According to r2SCAN+rVV10, monoclinic GaInSe3 (Cc) has an E_f of -0.68 eV atom⁻¹.
According to r2SCAN, triclinic RhVO4 (rhodium vanadate) (P-1) has a D_calc of 6.07 g/cc, a formation energy ΔEcp relative to the most competing phases of 31 meV per atom and an energy of cohesion of 5.40 eV atom⁻¹.